Simulation summary

Within GGA-PBEsol, the Si(111) surface with 2/3 ML of H and 1/3 ML of Cl at a strain of −3% is found to have a grafting energy of -0.228 eV per site.